Task: estimate the HSE06 on r2SCAN geometries result for an O atom (bonded to 2 In, 1 Ga and 1 Zn; 3.22 Å from the defect) at an O vacancy holding one H (charge -1; as H on metal; the missing O was bonded to 3 In and 1 Ga; nearest metals Ga at 1.6 Å, In at 2.2 Å, In at 2.4 Å, In at 2.5 Å and Ga at 3.4 Å) in a-In–Ga–Zn–O with cation ratio In:Ga:Zn = 2:1:2 (remark: such values missed their lab check; a learned potential made the glass; the structure isn't a minimum in HSE06; it may ionize in a larger cell; metals trap two of the electrons, and in HSE06 such forms are almost never as stable as charge +1).
Answer: NQCC C_Q for ¹⁷O 2.30 MHz

Q: What does PBEsol ΔSCF on r2SCAN+rVV10 geometries give for a Si atom (in C6H15O3Si; bonded to 3 O, and to O of the surface) of the adsorbed product of the step O-H* + Si(OEt)4 → O-Si(OEt)3* + EtOH on hydroxylated α-Al₂O₃(0001) surface with 15.3 bridging OH groups per nm² (0.73 nm⁻² coverage) (remark: not checked against measurements; the product may have lower forms)?
A: The core-level Si 2p3/2 binding-energy shift (relative to Si bonded to 4 O in gaseous Si(OEt)4) is -0.72 eV.

Task: estimate the r2SCAN-D4//ωB97X-D3(BJ) result for O atom elimination from SeO₂Br upon gas-phase electron capture to leave the SeOBr⁻ anion (remark: not checked against measurements; a ground state's spin is unsure).
Answer: 0 K thermochemical limit for the reaction 0.51 eV

Q: What does DFT-r2SCAN give for P63mc GaN containing 2.7×10²¹ cm⁻³ of Be_Ga substitutional defects (6.25% of Ga sites) (periodically doped with neutral impurities, r2SCAN cell parameters from before doping, excluding SOC) (remark: not checked against measurements; the Fermi level is uncertain)?
A: The penetration of the Fermi level into the valence band is 0.235 eV and the Fermi level position below the conduction band minimum is 2.593 eV.

Q: What does DFT-PBEsol give for Mg-doped polar orthorhombic Hf₀.₅Zr₀.₅O₂ (Pca2₁) with Mg on 6.25% of cation sites and charge-compensating vacancies on 3.12% of O sites (single-domain (111) epitaxial film at 0% in-plane biaxial strain, single Hf₁₅Zr₁₅Mg₂O₆₂ SQS, 1 ∥ long axis, 3 ∥ polarization defined relative to the fluorite phase) (remark: not checked against measurements)?
A: The effective d33 of a film clamped by its substrate, along the film normal is -0.60 pm/V.

Q: What does HSE06-D3(BJ)//r2SCAN+rVV10 give for HfCl4 adsorbed on a full inhibitor layer of methanesulfonic acid (bound by MeSO3H + NH2* → CH3SO3* + NH3; 3.4 per nm²) on a-Si₃N₄ with 4.3 NH₂/nm² and 4.3 NH/nm² (1.16 nm² of surface per supercell) (remark: not checked against measurements; one patch of a glass that a learned potential made; the slab has a lower form)?
A: The non-dissociative adsorption energy (negative if bound) is -1.51 eV.

Task: estimate the RPBE at r2SCAN's lattice result for a silicon substitutional on hafnium (SiHf) in HZO (No. 7) (polar o-phase, Hf/Zr on alternating (001) planes, q = 0, defect point group C1) (remark: the structure may be metastable in r2SCAN).
Answer: average distance between the defect Si atom and 3 neighboring O atoms 1.637 Å

Task: estimate the DFT-r2SCAN result for an O atom (neighbours In at 2.00 Å (which has 4 O), In at 2.03 Å (5 O), In at 2.19 Å (5 O); 3.04 Å from the defect) at an O vacancy (charge +2; the missing O was bonded to 1 In and 2 Zn; nearest metals In at 2.4 Å, Zn at 2.4 Å, Zn at 2.7 Å, In at 3.6 Å and In at 3.7 Å) in a-In-Zn-O (cation ratio In:Zn = 5:1) (remark: not checked against measurements; a learned potential made the glass; without the cell's charged background, about 0.2 eV higher per unit of positive charge; with the core hole its sign may differ).
Answer: initial-state ΔBE(O 1s) vs. the O mean in the defect-free film 0.48 eV and initial-state O 1s core-level binding energy shift relative to the same atom in the defect-free structure 0.71 eV

Q: What does ωB97X-D3(BJ) give for gaseous TaOBr⁺ (doublet, cation of: bromooxotantalum)?
A: The vibrational zero-point energy is 0.102 eV.

Task: estimate the PBE0-D3(BJ)//ωB97X-D3(BJ) result for the gas-phase ion-pair formation e⁻ + MgMe(NH2) → MgMe⁺ + NH2⁻ + e⁻ (remark: not checked against measurements).
Answer: 0 K thermochemical limit for the reaction 9.55 eV

Task: estimate the r2SCAN + Boltzmann transport with a constant mean free path result for Pd₂PbBi (No. 36) (r2SCAN cell and atomic positions, with c > a > b) (remark: this method missed its lab check; a component's sign depends on the scattering that is assumed; the bands' parts of the mean Hall coefficient nearly cancel, so unequal scattering could change even its sign).
Answer: ordinary Hall effect (OHE) coefficient in a weak a-axis magnetic field at 295 K (negative for electrons) -1.71 ×10⁻¹⁰ m³/C, low-field Hall coefficient R0 for H ∥ b at T = 295 K -0.177 ×10⁻¹⁰ m³/C, low-field ordinary Hall coefficient RH at 295 K for B ∥ c 1.03 ×10⁻¹⁰ m³/C and ordinary Hall effect (OHE) coefficient averaged over orientations at 295 K (weak field, negative for electrons) -0.284 ×10⁻¹⁰ m³/C

Task: estimate the DD-PBE0 result for self-trapped holes (a peroxide at charge +2) in amorphous In-Zn oxide (In:Zn = 1:1) (on atoms within a few Å of an O site at the top of the valence band, originally bonded to Zn at 1.95 Å, Zn at 1.97 Å, Zn at 2.16 Å, In at 2.17 Å, Fermi level at the conduction band minimum, against the perfect film) (remark: a learned potential made the glass; not checked against measurements, and a related check on crystals missed; one site in one model).
Answer: formation energy in charge state +2 2.41 eV